DFT results

We ran DFT (r2SCAN) on an In atom (neighbours O at 2.06, 2.11, 2.15, 2.17 and 2.29 Å; nearest metal Ga at 3.15 Å; 2.58 Å from the defect) at an O vacancy (charge +1; the missing O was bonded to 1 In and 2 Ga; nearest metals Ga at 1.5 Å, Ga at 2.5 Å, In at 2.6 Å, In at 3.4 Å and Ga at 3.6 Å) in amorphous In-Ga oxide (In:Ga = 1:5) (remark: a learned potential made the glass; this form is never the stable one in HSE06) and found that its atomic s spin population ρ<sub>s</sub> in the PAW sphere is 0.005 electrons, its p-electron spin moment of the atom within its PAW sphere is 0.002 electrons and its d contribution to the atomic spin moment inside the PAW sphere is 0.002 electrons. When an isolated neutral Ga–Ag atom pair (head-on impact, CM-frame energies, lowest electronic state obtained) is calculated with scalar-relativistic LDA (remark: not checked against measurements), the minimum approach distance at an energy of 1000 eV is 0.624 Å and the minimum approach distance at an energy of 3000 eV is 0.4521 Å. We ran unimolecular rate theory on r²SCAN-D4//PBE0-D3(BJ) on gaseous Al(CH3)I2 (10 Pa in N<sub>2</sub> carrier gas at 100 Pa) (remark: the same calculation in ωB97M-V missed its lab check on main-group rates) and found that its decadic logarithm of the maximum total rate coefficient for single-step unimolecular decomposition in s⁻¹ at 100 °C is -24.7, its decadic logarithm of the maximum total rate coefficient for single-step unimolecular decomposition in s⁻¹ at 200 °C is -16.0, its decadic logarithm of the maximum total rate coefficient for single-step unimolecular decomposition in s⁻¹ at 300 °C is -10.5, its decadic logarithm of the maximum total rate coefficient for single-step unimolecular decomposition in s⁻¹ at 400 °C is -6.8 and its temperature at which the upper bound on the total single-step unimolecular decomposition rate constant reaches 0.01 s⁻¹ is 610 °C. When an In atom (bonded to 4 O; 3.96 Å from the defect) at an O vacancy holding one H (charge -1; as H on metal; the missing O was bonded to 2 Ga and 1 Zn; nearest metals Zn at 1.5 Å, Ga at 1.7 Å, Ga at 2.1 Å, In at 3.3 Å and In at 3.8 Å) in low-density amorphous InGaZnO<sub>4</sub> (5.24 g/cm³) is calculated with DFT (r2SCAN) (remark: such values missed their lab check, which had only other elements; a learned potential made the glass; metals trap two of the electrons, and in HSE06 such forms are almost never as stable as charge +1), the ¹¹⁵In quadrupole coupling C_Q (eQV_zz/h) is 354 MHz and the asymmetry parameter of the nuclear quadrupole interaction is 0.62. We ran r²SCAN+rVV10//rev-vdW-DF2 on C<sub>2</sub>H<sub>6</sub>* on Si/Ti-terminated Ti<sub>5</sub>Si<sub>3</sub>(0001) (remark: the same calculation in rev-vdW-DF2 missed its lab check; run without spin, with rev-vdW-DF2's change with spin added; the program warned about an electronic state) and found that its adsorption energy (negative values indicate binding) is -0.42 eV and its formation energy (reference species: CH<sub>4</sub>(g), H<sub>2</sub>(g)) is 0.38 eV. We ran r²SCAN ΔSCF on an O atom (neighbours Ga at 1.85 Å (which has 4 O), Zn at 1.97 Å (4 O), In at 2.11 Å (5 O), Zn at 2.46 Å (3 O); 3.19 Å from the defect) at an O vacancy (charge 0; the missing O was bonded to 2 In and 2 Zn; nearest metals Zn at 1.7 Å, Zn at 1.8 Å, In at 2.4 Å, In at 2.7 Å and Zn at 2.7 Å) in amorphous 5:1:3 indium-gallium-zinc oxide (remark: not checked against measurements; a learned potential made the glass) and found that its ΔE<sub>B</sub>(O 1s) with respect to the pristine-film O average is 0.34 eV. We ran transition-state theory on r²SCAN+rVV10 on the reaction Si(nPr)Cl3 → Si(nPr)Cl2* + Cl* (Si(nPr)Cl3 = trichloro(propyl)silane) on a-Al<sub>2</sub>O<sub>3</sub> with a surface OH coverage of 7.2 per nm² (lateral cell area 1.11 nm², under 10 Pa of gas) (remark: this method missed its lab check on sticking probabilities; includes a surface proton's move; one patch of a glass that a learned potential made; the product can fall back, so it assumes a further step that takes 1 s; the slab has a lower form; with estimated vibrations) and found that its log10 of the net turnover frequency in s⁻¹ at 150 °C, neglecting competing reactions is -9.2, its log10 of the net turnover frequency in s⁻¹ at 250 °C, neglecting competing reactions is -10.4, its log10 of the net turnover frequency in s⁻¹ at 350 °C, neglecting competing reactions is -11.1 and its log10 of the net turnover frequency in s⁻¹ at 450 °C, neglecting competing reactions is -11.7. When neutral loss of SH on electron ionization of gaseous AsH<sub>2</sub>(SH) (products: AsH<sub>2</sub>⁺ + SH + 2 e⁻) is calculated with CCSD(T)//ωB97X-D3(BJ) (remark: not checked against measurements), the thermochemical threshold E<sub>th</sub>(0 K) is 11.85 eV. When a Zn atom (bonded to 4 O; 2.28 Å from the defect) at interstitial H (charge -1; as a hydroxyl; nearest metals Zn at 2.3 Å, Zn at 2.4 Å, Zn at 2.4 Å, Zn at 2.5 Å and In at 2.8 Å) in non-crystalline In-Zn oxide of metal composition In:Zn = 1:5 is calculated with DFT (r2SCAN) (remark: such values missed their lab check; a learned potential made the glass; it may ionize in a larger cell; metals trap two of the electrons, and in HSE06 such forms are almost never as stable as charge +1), the ⁶⁷Zn NQCC (C_Q) is -7.9 MHz and the asymmetry parameter of the nuclear quadrupole interaction is 0.29. We ran DFT (PBEsol) on the fcc Cu(111)/N-terminated rocksalt TiN(111)/fcc Cu(111) heterostructure with a TiN thickness of 15 atomic planes (bottom-to-top order, 13:9:13 commensurate interface supercell (surface cells per layer), max. strain 1%, layer-to-layer twist of close-packed rows 14°, then 14°, top and bottom electrodes aligned) (remark: the same calculation in r2SCAN missed its lab check; an idealized interface) and found that its adhesion energy per unit area at the upper Cu/TiN interface is 2.17 J/m^2. When an ordered monolayer of the thiol C10H5F17S (R-SH → RS* + ½ H2, R = 1H,1H,2H,2H-perfluorodecyl) on bare Cu(111) (2.6 molecules per nm², 1 per cell) is calculated with r²SCAN+rVV10 on rev-vdW-DF2 geometries (remark: this kind of calculation missed its lab check; without the metal adatoms that real thiolates bind; such changes were mostly too negative), the work function shift relative to the uncoated surface is -0.22 eV. We ran r²SCAN on r²SCAN+rVV10 geometries on a free-standing (001) film of 6 cation layers cut from polar orthorhombic (Pca21) Hf0.5Zr0.5O2 (polar axis c, Hf and Zr in alternate planes, 1×2 cell, with 2 × (OH⁻ added on the positive face and H⁺ added on the negative face), doped with 2 Y for Hf and 1 O vacancy per 53 Å² cell, dopants in the outermost cation layer at the polarization's positive face) (remark: the same calculation in r2SCAN+rVV10 missed its lab check; includes a lasting rearrangement of the host; the doped film is only metastable with the dopants in the middle; includes a lasting rearrangement of the host with the dopants in the middle) and found that its yttrium segregation energy with respect to the slab center (negative values favor segregation) is -0.289 eV per Y.